First-principles data

## amorphous InGaZnO4, O atom (bonded to 2 In and 1 Ga; 2.60 Å from the defect) at an O vacancy (charge 0; the missing O was bonded to 3 In and 1 Zn; nearest metals In at 1.7 Å, Zn at 1.7 Å, In at 2.3 Å, In at 2.6 Å and Ga at 3.6 Å)
LAK on r2SCAN geometries results
remark: such values missed their lab check; a learned potential made the glass
oxygen-17 quadrupolar coupling C_Q: 5.73 MHz

## diamond cubic silicon (Fd-3m, #227), N-Au pair (N_Si–Au_Si), charge +1, spin 1/2, about C1 symmetry, nucleus: Si with 4 Si at 2.32 to 2.36 Å, 6.09 Å from the atom with the most spin
r2SCAN on HSE06 geometries results
remark: the isotropic part lacks core polarization
²⁹Si isotropic hf coupling (A_xx + A_yy + A_zz)/3: -14.7 MHz
²⁹Si dipolar hyperfine coupling T (A∥ = a_iso + 2T): -4.65 MHz

## pristine ruthenium (0001) substrate, C atom (in C2H5Zn; bonded to 3 H and C) of the adsorbed product of the step ZnEt2 → ZnEt* + Et*, surface coverage 0.99 nm⁻²
RPBE ΔSCF on r2SCAN+rVV10 geometries results
remark: its lab check passed, but had no case like this; the product may have lower forms; a charge-transfer final state, so the main line may lie higher
binding energy E_b of the carbon 1s level with respect to the Fermi energy after calibration to one experimental line: 284.21 eV

## Ge on Sn's site in free-standing monolayer 1T-SnSe2
r2SCAN+rVV10 results
remark: the carrier is lower when delocalised; one charge is never the lowest in HSE06 (negative U); such values missed their lab check
(2+/+) double donor level above the valence band: 0.16 eV
(2+/+) double donor level below the conduction band: 0.95 eV
ε(+2/+1) − E_vac: -6.18 eV

## indium nitride (P63mc, #186), IDB*-type inversion domain boundary on the (10-10) plane, ε_∥ = +2% (biaxial, in-plane, tension positive), repeat distance 30 Å
HSE06 on r2SCAN geometries results
remark: not checked against measurements
calculated band gap of the perfect crystal: 0.462 eV

## gaseous RuI(CO)4, name: tetracarbonyliodoruthenium
ωB97X-D3(BJ) results
energy of zero-point vibrations: 0.925 eV

## 4H-SiC (P63mc), F on C's site next to N on C's site, in its lowest form at each charge
HSE06 results
remark: not checked against measurements
lowest principal value of the defect elastic dipole, q = -1, Fermi energy at the valence-band maximum (expansion positive): -0.4 eV
P_2 (principal elastic dipole components ordered P_1 ≤ P_2 ≤ P_3, positive = expansive), q = -1, E_F = E_VBM: 4.5 eV
largest eigenvalue of the defect force-dipole tensor at charge -1, with the Fermi level at the valence band edge (positive when the defect expands the lattice): 22.0 eV

## a shorted capacitor of polar (Pca21) Hf0.5Zr0.5O2 (111) between Ru(0001) electrodes, 6 cation planes thick, ordered alloy, hcp Ru strained to fit the film, abrupt single-domain model, polarization counted from cubic fluorite, with W in place of all the outermost cations and 1 O added for each outermost cation at its top interface
r2SCAN+rVV10 results
remark: not checked against measurements; such voltages were far off in lab checks, mostly with the wrong sign
built-in voltage V_bi (top minus bottom electron barrier, D = 0): -0.34 V